Crystal & Space group & Functional & N 2p PDOS per atom integrated over occupied states & Barycentre of the filled part of the N 2p band referenced to the valence band edge E$_{v}$ [eV] & H 1s PDOS per atom integrated over occupied states & Barycentre of the filled part of the H 1s band referenced to the valence band edge E$_{v}$ [eV] & Hg 5d PDOS per atom integrated over occupied states & Barycentre of the filled part of the Hg 5d band referenced to the valence band edge E$_{v}$ [eV] \\
\hline
C$_{16}$H$_{16}$HgN$_{2}$O$_{8}$S$_{2}$ & P$\bar{1}$ & r2SCAN+rVV10 & 1.8 & -7.73 & 0.7 & -5.66 & 9.9 & -5.67 \\